Computed values

* isolated neutral Na–Br diatomic system, lowest electronic state found, classical scattering by the repulsive part of the potential, Na striking Br at rest, by laboratory energy: scalar-relativistic r2SCAN (remark: not checked against measurements) nuclear stopping cross section per target atom at a projectile energy of 129 eV 138 eV Å², nuclear stopping cross section per target atom at a projectile energy of 386 eV 239 eV Å², nuclear stopping cross section per target atom at a projectile energy of 1288 eV 394 eV Å², nuclear stopping cross section per target atom at a projectile energy of 3863 eV 534 eV Å²
* an isolated pair of neutral Mg and In atoms, lowest electronic state found, classical scattering by the repulsive part of the potential, Mg striking In at rest, by laboratory energy: scalar-relativistic r2SCAN (remark: not checked against measurements) nuclear stopping cross section per target atom at a projectile energy of 121 eV 130 eV Å², nuclear stopping cross section per target atom at a projectile energy of 364 eV 235 eV Å², nuclear stopping cross section per target atom at a projectile energy of 1212 eV 385 eV Å², nuclear stopping cross section per target atom at a projectile energy of 3635 eV 549 eV Å²
* isolated neutral Li–Ne diatomic system, lowest electronic state found, classical scattering by the repulsive part of the potential, Li striking Ne at rest, by laboratory energy: scalar-relativistic r2SCAN (remark: not checked against measurements) nuclear stopping cross section per target atom at a projectile energy of 134 eV 59.9 eV Å², nuclear stopping cross section per target atom at a projectile energy of 403 eV 71.7 eV Å², nuclear stopping cross section per target atom at a projectile energy of 1344 eV 77.0 eV Å², nuclear stopping cross section per target atom at a projectile energy of 4032 eV 69.8 eV Å²
* isolated neutral H–Zn diatomic system, lowest electronic state found, classical scattering by the repulsive part of the potential, H striking Zn at rest, by laboratory energy: scalar-relativistic r2SCAN (remark: not checked against measurements) nuclear stopping cross section per target atom at a projectile energy of 102 eV 2.31 eV Å², nuclear stopping cross section per target atom at a projectile energy of 305 eV 3.18 eV Å², nuclear stopping cross section per target atom at a projectile energy of 1015 eV 3.87 eV Å², nuclear stopping cross section per target atom at a projectile energy of 3046 eV 3.56 eV Å²
* an isolated pair of neutral Ge and Sn atoms, lowest electronic state found, classical scattering by the repulsive part of the potential, Sn striking Ge at rest, by laboratory energy: scalar-relativistic r2SCAN (remark: not checked against measurements) nuclear stopping cross section per target atom at a projectile energy of 263 eV 557 eV Å², nuclear stopping cross section per target atom at a projectile energy of 790 eV 1080 eV Å², nuclear stopping cross section per target atom at a projectile energy of 2634 eV 2030 eV Å², nuclear stopping cross section per target atom at a projectile energy of 7903 eV 3190 eV Å²
* isolated neutral S–Cu diatomic system, lowest electronic state found, classical scattering by the repulsive part of the potential, S striking Cu at rest, by laboratory energy: scalar-relativistic r2SCAN (remark: not checked against measurements) nuclear stopping cross section per target atom at a projectile energy of 150 eV 195 eV Å², nuclear stopping cross section per target atom at a projectile energy of 451 eV 356 eV Å², nuclear stopping cross section per target atom at a projectile energy of 1505 eV 629 eV Å², nuclear stopping cross section per target atom at a projectile energy of 4514 eV 890 eV Å²
* isolated neutral K–Tl diatomic system, lowest electronic state found, classical scattering by the repulsive part of the potential, K striking Tl at rest, by laboratory energy: scalar-relativistic r2SCAN (remark: not checked against measurements) nuclear stopping cross section per target atom at a projectile energy of 119 eV 155 eV Å², nuclear stopping cross section per target atom at a projectile energy of 357 eV 281 eV Å², nuclear stopping cross section per target atom at a projectile energy of 1191 eV 505 eV Å², nuclear stopping cross section per target atom at a projectile energy of 3574 eV 784 eV Å²
* an isolated pair of neutral S and Re atoms, lowest electronic state found, classical scattering by the repulsive part of the potential, S striking Re at rest, by laboratory energy: scalar-relativistic r2SCAN (remark: not checked against measurements) nuclear stopping cross section per target atom at a projectile energy of 117 eV 118 eV Å², nuclear stopping cross section per target atom at a projectile energy of 352 eV 222 eV Å², nuclear stopping cross section per target atom at a projectile energy of 1172 eV 395 eV Å², nuclear stopping cross section per target atom at a projectile energy of 3517 eV 608 eV Å²
* isolated neutral Y–Sb diatomic system, lowest electronic state found, classical scattering by the repulsive part of the potential, Sb striking Y at rest, by laboratory energy: scalar-relativistic r2SCAN (remark: not checked against measurements) nuclear stopping cross section per target atom at a projectile energy of 237 eV 640 eV Å², nuclear stopping cross section per target atom at a projectile energy of 711 eV 1180 eV Å², nuclear stopping cross section per target atom at a projectile energy of 2370 eV 2160 eV Å², nuclear stopping cross section per target atom at a projectile energy of 7109 eV 3440 eV Å²
* isolated neutral He–F diatomic system, lowest electronic state found, classical scattering by the repulsive part of the potential, F striking He at rest, by laboratory energy: scalar-relativistic r2SCAN (remark: not checked against measurements) nuclear stopping cross section per target atom at a projectile energy of 575 eV 98.2 eV Å², nuclear stopping cross section per target atom at a projectile energy of 1724 eV 135 eV Å², nuclear stopping cross section per target atom at a projectile energy of 5747 eV 150 eV Å², nuclear stopping cross section per target atom at a projectile energy of 17240 eV 121 eV Å²
* isolated neutral He–Ir diatomic system, lowest electronic state found, classical scattering by the repulsive part of the potential, He striking Ir at rest, by laboratory energy: scalar-relativistic r2SCAN (remark: not checked against measurements) nuclear stopping cross section per target atom at a projectile energy of 102 eV 6.81 eV Å², nuclear stopping cross section per target atom at a projectile energy of 306 eV 11.1 eV Å², nuclear stopping cross section per target atom at a projectile energy of 1021 eV 16.2 eV Å², nuclear stopping cross section per target atom at a projectile energy of 3062 eV 19.6 eV Å²
* isolated neutral N–Au diatomic system, lowest electronic state found, classical scattering by the repulsive part of the potential, Au striking N at rest, by laboratory energy: scalar-relativistic r2SCAN (remark: not checked against measurements) nuclear stopping cross section per target atom at a projectile energy of 1506 eV 529 eV Å², nuclear stopping cross section per target atom at a projectile energy of 4519 eV 976 eV Å², nuclear stopping cross section per target atom at a projectile energy of 15062 eV 1700 eV Å², nuclear stopping cross section per target atom at a projectile energy of 45186 eV 2430 eV Å²
* an isolated pair of neutral Ca and I atoms, lowest electronic state found, classical scattering by the repulsive part of the potential, I striking Ca at rest, by laboratory energy: scalar-relativistic r2SCAN (remark: not checked against measurements) nuclear stopping cross section per target atom at a projectile energy of 417 eV 774 eV Å², nuclear stopping cross section per target atom at a projectile energy of 1250 eV 1360 eV Å², nuclear stopping cross section per target atom at a projectile energy of 4166 eV 2230 eV Å², nuclear stopping cross section per target atom at a projectile energy of 12499 eV 3320 eV Å²
* an isolated pair of neutral S and Pd atoms, lowest electronic state found, classical scattering by the repulsive part of the potential, Pd striking S at rest, by laboratory energy: scalar-relativistic r2SCAN (remark: not checked against measurements) nuclear stopping cross section per target atom at a projectile energy of 432 eV 560 eV Å², nuclear stopping cross section per target atom at a projectile energy of 1296 eV 1070 eV Å², nuclear stopping cross section per target atom at a projectile energy of 4319 eV 1890 eV Å², nuclear stopping cross section per target atom at a projectile energy of 12958 eV 2750 eV Å²
* isolated neutral H–S diatomic system, lowest electronic state found, classical scattering by the repulsive part of the potential, H striking S at rest, by laboratory energy: scalar-relativistic r2SCAN (remark: not checked against measurements) nuclear stopping cross section per target atom at a projectile energy of 103 eV 4.49 eV Å², nuclear stopping cross section per target atom at a projectile energy of 309 eV 5.21 eV Å², nuclear stopping cross section per target atom at a projectile energy of 1031 eV 4.79 eV Å², nuclear stopping cross section per target atom at a projectile energy of 3094 eV 3.68 eV Å²
* isolated neutral Tc–Pb diatomic system, lowest electronic state found, classical scattering by the repulsive part of the potential, Pb striking Tc at rest, by laboratory energy: scalar-relativistic r2SCAN (remark: not checked against measurements) nuclear stopping cross section per target atom at a projectile energy of 312 eV 778 eV Å², nuclear stopping cross section per target atom at a projectile energy of 935 eV 1500 eV Å², nuclear stopping cross section per target atom at a projectile energy of 3116 eV 2860 eV Å², nuclear stopping cross section per target atom at a projectile energy of 9349 eV 4810 eV Å²